First-principles data

| crystal | system | functional | remark | harmonic vibrational frequency of the band's lowest mode [cm⁻¹] | ν̃_harm of the band's highest-wavenumber component [cm⁻¹] |
|---|---|---|---|---|---|
| adsorbate-free Al(111) | band of the antisymmetric deformation of CH3 bonded to Si (6 modes per cell) at the reacting site after the step SiMe3(NMe2) → SiMe3* + NMe2*, in-plane cell area of 1.1 nm² | r²SCAN+rVV10 | such values missed their lab check in r2SCAN+rVV10; the product may have lower forms | 1423 | 1449 |
| bare monoclinic HfO2(-111) | band of the antisymmetric C-H stretch of CH3 bonded to N (the highest in wavenumber of 3 such; 2 modes per cell) at the reacting site after the step SiMe2(NMe2)2 → SiMe2(NMe2)* + NMe2*, 1.3 nm² cell | r²SCAN+rVV10 | such values missed their lab check in r2SCAN+rVV10; the product may have lower forms | 3117 | 3147 |
| (101) surface of α-cristobalite SiO$_2$ with 4.9 Q³ silanols/nm² | band of the O-H stretch of hydrogen-bonded OH bonded to Si (the lower in wavenumber of 2 such; 2 modes per cell) at the reacting site after the step Ge-O-H* + HfCl4 → Ge-O-HfCl3* + HCl (earlier: GeCl4 binds at O-H and loses Cl as HCl, then H2O replaces the grafted group's Cl with OH, releasing HCl (three times)), in-plane cell area of 1.6 nm² | r²SCAN+rVV10 | such values missed their lab check in r2SCAN+rVV10; the product may have lower forms | 3486 | 3506 |
| (110)-oriented silicon with hydrogen surface termination outside the reaction site | band of the bend of SiH bonded to three Si (4 modes per cell) at the reacting site after the step Ga(CH3)3(g) → Ga(CH3)2* + CH3* (at two bonded surface atoms (bare Si and bare Si)), in-plane cell area of 1.3 nm² | r²SCAN+rVV10 | the product may have lower forms | 614 | 637 |
| OH-terminated α-Al$_2$O$_3$(0001) with 15.3 bridging OH nm⁻² | band of the umbrella of CH3 bonded to O (mixed with the antisymmetric deformation of CH3 bonded to O; 2 modes per cell) at the reacting site after the step O-H* + SiPh(OMe)3 → O-SiPh(OMe)2* + MeOH, in-plane cell area of 1.4 nm² | r²SCAN+rVV10 | such values missed their lab check in r2SCAN+rVV10; the product may have lower forms | 1467 | 1473 |
| hydroxylated (001) surface of monoclinic ZrO$_2$ with 7.5 bridging OH groups per nm² | band of the bend of OH bonded to two Zr (mixed with the antisymmetric Zr-O stretch of OH bonded to two Zr; the 3rd highest in wavenumber of 4 such; 4 modes per cell), in-plane cell area of 1.1 nm² | r²SCAN+rVV10 | such values missed their lab check in r2SCAN+rVV10; less sure, as it couples to atoms that were held | 571 | 597 |
| (0001) face of beta-Si$_3$N$_4$ carrying 6.0 NH$_2$ sites and 6.0 NH sites per nm² | band of the C-H stretch of CH2 bonded to C and N (mixed with the C-H stretch of CH3 bonded to N; the lower in wavenumber of 2 such; 4 modes per cell) at the reacting site after the step N-H* + Hf(NEtMe)4 → N-Hf(NEtMe)3* + HNEtMe, in-plane cell area of 1.5 nm² | r²SCAN+rVV10 | such values missed their lab check in r2SCAN+rVV10; the product may have lower forms | 2861 | 2907 |
| O-covered Mo(110) (2×1, 0.5 ML, threefold hollows) | band of the rock of CH3 bonded to Si (mixed with the antisymmetric Si-C stretch of CH3 bonded to Si; the 2nd highest in wavenumber of 3 such; 2 modes per cell) at the reacting site after the step SiMe3(NMe2) → SiMe3* + NMe2*, in-plane cell area of 1.1 nm² | r²SCAN+rVV10 | such values missed their lab check in r2SCAN+rVV10; the product may have lower forms | 751 | 765 |
| bare Rh(111) | band of the rock of CH3 bonded to Al (mixed with the Al-C stretch of CH3 bonded to Al; 2 modes per cell) at the reacting site after the step AlMe3 → AlMe2* + Me*, 1.0 nm² cell | r²SCAN+rVV10 | such values missed their lab check in r2SCAN+rVV10; the product may have lower forms | 627 | 654 |